Simulation summary

| compound | symmetry | system | functional | remark | ⟨v<sub>F</sub>⟩ [×10⁵ m/s] |
|---|---|---|---|---|---|
| LaRh3 | R-3m | r2SCAN structure | r2SCAN | - | 3.31 |
| GeRhY | Pnma, no. 62 | at the r2SCAN equilibrium geometry, lattice constants ordered b < a < c | HSE06 | - | 4.79 |
| B<sub>2</sub>Nb<sub>3</sub>Ru<sub>5</sub> | P4/mbm, no. 127 | structure optimized with r2SCAN | LAK | - | 4.94 |
| InPd<sub>2</sub>Y<sub>2</sub> | P4/mbm, no. 127 | structure optimized with r2SCAN | r2SCAN | - | 5.05 |
| GaIY | P-3m1, no. 164 | structure optimized with r2SCAN | LAK | without dispersion, so weakly bound layers or chains may lie too far apart | 2.79 |
| B<sub>3</sub>CoV | Cmcm, no. 63 | r2SCAN cell and atomic positions, with b > a > c | PBEsol | - | 3.49 |
| Ru<sub>2</sub>Si | Pnma, no. 62 | at the r2SCAN equilibrium geometry, lattice constants ordered b < a < c | r2SCAN | - | 3.33 |
| CaMg2 | P63/mmc | r2SCAN structure | PBEsol | - | 6.04 |
| Be<sub>2</sub>Zr | P6/mmm, no. 191 | structure optimized with r2SCAN | HSE06 | the lattice has imaginary phonons at 295 K in one or more functionals | 5.78 |
| GaNiZr | P-62m, no. 189 | structure optimized with r2SCAN | r2SCAN | - | 4.24 |
| NbS | P-6m2, no. 187 | structure optimized with r2SCAN | PBEsol | - | 6.07 |
| CdPb<sub>3</sub>Zr<sub>5</sub> | P6<sub>3</sub>/mcm, no. 193 | structure optimized with r2SCAN | r2SCAN | - | 3.31 |
| rammelsbergite (NiAs2) | Pnnm | r2SCAN structure, axes c < a < b | r²SCAN + SOC | - | 5.55 |
| CaCu5-type Cu<sub>5</sub>Sr | - | structure optimized with r2SCAN | r²SCAN + SOC | - | 7.47 |
| Ir<sub>3</sub>Si | I4/mcm, no. 140 | structure optimized with r2SCAN | HSE06 | - | 3.78 |
| ZrIn3 | I4/mmm | r2SCAN structure | HSE06 | - | 8.60 |